A (100) slab of tetragonal Ba2HfO4 (I4/mmm, tetragonal) was studied in r2SCAN, where its adsorption energy of F by the try's functional equals 0.114 eV.